Calculated properties

We ran DFT (PBEsol) on HfAu$_2$ (I4/mmm, #139) (at p = 9 GPa) and found that its density of states N(E) averaged over approximately E$_F$ ± 0.2 eV is 0.448 states/eV per atom and its average Fermi velocity is 2.992 10⁵ m/s.
We ran rVV10 on C$_2$H$_3$P (Cmc2$_1$, #36) and found that its lowest ω$_{opt}$(Γ) (< 0 if imaginary) is 70.36 cm^-1.
When La$_6$Co$_2$Ni (P$\bar{3}$1m, #162) is calculated with SevenNet-0 (machine-learned potential) (remark: doubtful: it relaxed to a cell whose proportions differ from the given one's by over 8%; without LO-TO splitting), the maximum zone-center phonon frequency (no LO-TO splitting) is 122 cm^-1.
When W$_3$Si$_2$ (P4/mbm, #127) (biaxially strained by -1% in the (001) plane) is calculated with DFT (PBEsol), the strain energy is 2.745 meV/atom and the average in-plane stress (tensile positive) is -3.339 GPa.
When Mn2SiGe (P21) is calculated with PET-OMat-S (machine-learned potential) (remark: without LO-TO splitting), the maximum zone-center phonon frequency (no LO-TO splitting) is 403 cm^-1.
When Cu$_2$MgCl$_4$ (Aem2, #39) is calculated with DFT (PBEsol), the unit-cell edge length a is 7.411 angstrom, the lattice parameter b is 7.694 angstrom, the lattice constant c is 10.61 angstrom, the ρ$_{calc}$ is 3.218 g/cm3, the nearest-neighbor distance averaged over all atoms is 2.280 angstrom and the minimum first-shell distance around Mg is 2.335 angstrom.
We ran r2SCAN meta-GGA on Pb4GaTaO8 (Cmmm) (on the lattice of Ba4GaTaO8) and found that its average electron effective mass is 0.45 mₑ.
We ran DFT (PBEsol) on Pb$_2$CdBeSe$_4$ (P3m1, #156) and found that its harmonic average of the effective mass of holes over crystal directions is 0.669 mₑ.